Simulation summary

crystal & symmetry & system & method & remark & result \\
\hline
tetragonal VNbY2O8 & I-4m2 & - & r²SCAN & - & volume 14.0 Å³/atom \\
orthorhombic Ti2HfC & Cmmm & - & LDA & doubtful: it includes the strain energy of another functional's geometry & formation energy -0.45 eV per atom \\
monoclinic SnGe13 & Cm & neutral germanium vacancy (site 3 of 13), 42-atom simulation cell, Ge-rich chemical potentials & r²SCAN & doubtful & defect formation energy 2.57 eV \\
monoclinic CaOCl & C2/m & atomically thin sheet, 2L & r2SCAN+D3(BJ)-ATM & - & mh* (harmonic average over directions) 1.752 mₑ \\